First-principles data

- rutile titanium dioxide, F<sub>O</sub>-F<sub>O</sub> complex, charge 0, spin 1, about C2 symmetry, nucleus: Ti with 6 O at 1.91 to 2.00 Å, 3.56 Å from the atom with the most spin, mean of 2 alike: HSE06 (remark: not checked against measurements) quadrupole coupling eQVzz/h of ⁴⁷Ti -14.9 MHz, field-gradient asymmetry η 0.27